First-principles data

HSE12s+SOC gives a (10-10) film of Ca2YGa6 (about 13 Å thick ({11-20} on the underlying hexagonal axes), with Sc for the outermost Ca) a work function Φ of 4.58 eV.
r²SCAN predicts that the (10-10) face of Ag2 Cr2 Se6 Ti1 [#162] (10.8 Å thick) has a highest spin moment of any atom of 3.098 μ_B.
r2SCAN+rVV10 predicts that a neutral S monovacancy (6-fold site) in Ga2 Mn2 S5 [#164] (36-atom cell, μ_i = μ_i(pure element)) (remark: not the ground state) has an E_form of 3.85 eV.
PBEsol+DMFT predicts that a (001) thin film of Ni2 Pt1 (about 11 Å thick, with iron in place of the outermost nickel) has a largest lasting magnetic moment of any d shell in the paramagnetic regime of 2.861 μ_B and a max. instantaneous d moment of 2.994 μ_B.
HSE12s predicts that Bi2 Ga1 Hf4 Zr2 [#38] has an average DOS within approximately ±0.4 eV of the Fermi level of 0.317 states/eV per atom and a mixing energy relative to Hf6GaBi2 and Zr6GaBi2 in the P-62m structure of -27.87 meV atom⁻¹.
OFR2 predicts that a Sr dopant on a Ba site in Ba2 In1 O6 Os1 [#225] (1/8 substitution) (remark: not the ground state; doubtful: it includes the strain energy of another functional's geometry) has a substitution energy of 0.31 eV.
r2SCAN+D3(BJ) gives Fr2 Se3 [#36] a heat of formation of -0.95 eV/atom.
PBEsol gives the (010) surface of Ir2Si [Pnma] (4.0 Å film) a work function Φ of 5.20 eV.
OFR2 predicts that a neutral Y monovacancy in Hf1 P3 Y2 [#164] (simulation box of 24 atoms) has an average DOS within approximately ±0.4 eV of the Fermi level of 0.217 states/eV per atom.
r2SCAN+rVV10 gives Cd substituting for Na in NaBTiO4 [I-4] (1 in 5) a theoretical largest gap near E_F of 3.093 eV and a theoretical energy separation between the highest filled and lowest empty states of 0.517 eV.
MS1 gives Na substituting for Ca in Ca2SnO4 [Pbam] (1 in 8) (remark: doubtful: it includes the strain energy of another functional's geometry) a substitution energy of 4.82 eV.
BLYP predicts that the (010) face of F1 K2 N2 [#12] (7.6 Å thick) has an average DOS within approximately ±0.2 eV of the Fermi level of 0.706 states/eV per atom.
PBEsol gives a W dopant on a Nb site (12-fold site) in Nb5 Se4 [#87] (1/15 substitution) (remark: doubtful: the average over energy may be far from the value at the Fermi level itself, and can even change the other way) an average DOS within approximately ±0.4 eV of the Fermi level of 0.561 states/eV per atom.
HSE06 gives Ba2TaAs3 [Cmcm] (remark: doubtful: it includes the strain energy of another functional's geometry) a heat of formation of -1.06 eV/atom.
PBEsol predicts that a Ni dopant on an Au site in Au1 Hf4 Pt3 [#6] (1/4 substitution) has an average DOS within approximately ±0.4 eV of the Fermi level of 0.669 states/eV per atom.
MACE-MPA-0 (machine-learned potential) gives the (11-20) face of C1 Sc3 [#166] (4.9 Å thick) a specific surface energy of 1.39 J m⁻².
rMS-RPBEl predicts that Ca2 Ge1 Si1 Zn2 [#187] (remark: doubtful: the average over energy may be far from the value at the Fermi level itself, and can even change the other way) has an average DOS within approximately ±0.4 eV of the Fermi level of 0.260 states/eV per atom.
rVV10 predicts that a 2D slab of Cr1 Nb1 S5 [#11] (1-layer-thick film) has an average DOS within approximately ±0.2 eV of the Fermi level of 0.344 states/eV per atom, a spin polarization ratio near the Fermi energy of 69.10 % and a highest spin moment of any atom of 2.396 μ_B.
r²SCAN predicts that the (10-10) face of In2 La3 Mg3 Pd1 [#189] (6.6 Å thick) has a theoretical band gap of 0.00 eV.
r2SCAN+SOC gives a neutral Sc monovacancy (site 4 of 5) in Al3 Ga1 Sc12 [#123] (32-atom cell, μ_i = μ_i(pure element)) an E_form of 1.32 eV.
GW (G0W0 from r2SCAN) predicts that H1 Nb1 Se2 [#160] has a theoretical band gap of 2.15 eV.
r2SCAN+rVV10 gives Bi1 In1 Sb1 [#194] an average DOS within approximately ±0.4 eV of the Fermi level of 0.504 states/eV per atom.
PBEsol gives the (001) face of Nb2 Pt3 [#71] (14.2 Å thick) a specific surface energy of 2.77 J m⁻².
LC-ωPBE predicts that O11 Sr4 Zr4 [#1] (remark: doubtful) has a theoretical largest gap near E_F of 6.237 eV.